First-principles data

At the PET-OMat-S (machine-learned potential) level, Ca1 N2 Zr1 in R-3m (+0.5% biaxial strain in the (0001) plane) shows a ΔE vs. the undeformed cell of 0.832 meV atom⁻¹ and a direction-averaged in-plane stress σip (positive for tension) of 1.973 GPa.
According to r²SCAN, C3 Lu2 N6 in R32 (+2.25% biaxial strain in the (10-10) plane, other dimensions held) has a ΔE vs. the undeformed cell of 13.29 meV atom⁻¹ and a direction-averaged in-plane stress σip (positive for tension) of 5.984 GPa.
According to GGA-PBEsol, Ca3GeO in Imma (+1.5% biaxial strain in the (001) plane) has a ΔE vs. the undeformed cell of 3.939 meV atom⁻¹ and a direction-averaged in-plane stress σip (positive for tension) of 2.012 GPa.
At the PET-OMat-S (machine-learned potential) level, VPt in P4/mmm (-2% uniaxial strain along [001]) shows a ΔE vs. the undeformed cell of 5.126 meV atom⁻¹ and a uniaxial stress σ (positive in tension) of -5.704 GPa.
At the SevenNet-0 (machine-learned potential) level, Ge3 Si3 Sn2 in Pm (+2% uniaxial strain along [001], other dimensions held) shows a ΔE vs. the undeformed cell of 2.420 meV atom⁻¹ and a uniaxial stress σ (positive in tension) of 1.545 GPa.
At the r²SCAN level, Al4 As3 P1 in Pmm2 (-4.5% uniaxial strain along [001], other dimensions held) shows a ΔE vs. the undeformed cell of 17.54 meV atom⁻¹ and a uniaxial stress σ (positive in tension) of -5.657 GPa.
According to OFR2, SnSiO4 in Cmmm (+3% biaxial strain in the (010) plane) has a ΔE vs. the undeformed cell of 37.22 meV atom⁻¹ and a direction-averaged in-plane stress σip (positive for tension) of 18.74 GPa.
At the r2SCAN+rVV10 level, Cu2 Ge1 S1 Te3 Zn1 in Cm (+1.2% uniaxial strain along [010]) shows a ΔE vs. the undeformed cell of 0.865 meV atom⁻¹ and a uniaxial stress σ (positive in tension) of 0.939 GPa.
At the SevenNet-l3i5 (machine-learned potential) level, As1 Nb1 P1 Ta1 in Pmm2 (-2% biaxial strain in the (001) plane) shows a ΔE vs. the undeformed cell of 13.03 meV atom⁻¹ and a direction-averaged in-plane stress σip (positive for tension) of -6.086 GPa.
At the GGA-PBEsol level, Cd3 Mg1 S4 in P3m1 (+3% uniaxial strain along [0001]) shows a ΔE vs. the undeformed cell of 4.400 meV atom⁻¹ and a uniaxial stress σ (positive in tension) of 2.007 GPa.
According to rVV10, YHBrI in P63mc (+2% uniaxial strain along [0001]) has a ΔE vs. the undeformed cell of 0.963 meV atom⁻¹ and a uniaxial stress σ (positive in tension) of 0.603 GPa.
At the non-SCC DFTB (tight binding) level, SiO2 in C2 (-0.8% biaxial strain in the (010) plane) shows a ΔE vs. the undeformed cell of 0.551 meV atom⁻¹ and a direction-averaged in-plane stress σip (positive for tension) of -0.774 GPa.
At the r²SCAN level, Ba2 Mg2 S3 Se1 in Pmm2 (+1% uniaxial strain along [001]) shows a ΔE vs. the undeformed cell of 0.646 meV atom⁻¹ and a uniaxial stress σ (positive in tension) of 0.776 GPa.
According to GGA-PBEsol, SnO2 in Pbca (+0.5% biaxial strain in the (001) plane) has a ΔE vs. the undeformed cell of 0.635 meV atom⁻¹ and a direction-averaged in-plane stress σip (positive for tension) of 1.817 GPa.
According to GFN1-xTB (tight binding), 2H-WS2 (-4.5% uniaxial strain along [1-100], other dimensions held) (remark: doubtful: it relaxed to a cell whose proportions differ from the given one's by over 8%) has a ΔE vs. the undeformed cell of 24.78 meV atom⁻¹ and a uniaxial stress σ (positive in tension) of -10.95 GPa.
At the GGA-PBEsol level, SnSi3Ge6 in Cm (+1.12% shear strain between [010] and [100]) shows a ΔE vs. the undeformed cell of 0.341 meV atom⁻¹ and a shear stress τ of 0.425 GPa.
At the PET-OMAD-S (machine-learned potential) level, chalcopyrite ZnSnSb2 (+3.6% biaxial strain in the (001) plane) shows a ΔE vs. the undeformed cell of 13.49 meV atom⁻¹ and a direction-averaged in-plane stress σip (positive for tension) of 1.845 GPa.
At the GGA-PBEsol level, AgC2N3 in Pnma (+2% biaxial strain in the (001) plane) shows a ΔE vs. the undeformed cell of 0.410 meV atom⁻¹ and a direction-averaged in-plane stress σip (positive for tension) of 0.218 GPa.
At the r²SCAN level, Ruddlesden-Popper Ba2SnO4 (+0.5% uniaxial strain along [001]) shows a ΔE vs. the undeformed cell of 0.192 meV atom⁻¹ and a uniaxial stress σ (positive in tension) of 0.786 GPa.
At the r2SCAN+D3(BJ) level, WMo2S4Te2 in Cm (+2% uniaxial strain along [010], other dimensions held) shows a ΔE vs. the undeformed cell of 4.770 meV atom⁻¹ and a uniaxial stress σ (positive in tension) of 3.634 GPa.
According to SG4, Cd4 Mg1 Te5 in R3m (+1.5% uniaxial strain along [1-100]) has a ΔE vs. the undeformed cell of 0.821 meV atom⁻¹ and a uniaxial stress σ (positive in tension) of 0.566 GPa.
According to GGA-PBEsol, Se1 Zn1 (+1% uniaxial strain along [110], other dimensions held) has a ΔE vs. the undeformed cell of 0.629 meV atom⁻¹ and a uniaxial stress σ (positive in tension) of 1.084 GPa.
At the r²SCAN level, Ag2 Rb2 Se1 Te1 in P-6m2 (-2% biaxial strain in the (10-10) plane) shows a ΔE vs. the undeformed cell of 4.112 meV atom⁻¹ and a direction-averaged in-plane stress σip (positive for tension) of -1.056 GPa.
According to r²SCAN, In4 Mg1 O8 Zn1 in F-43m (-0.75% uniaxial strain along [111]) has a ΔE vs. the undeformed cell of 0.440 meV atom⁻¹ and a uniaxial stress σ (positive in tension) of -1.468 GPa.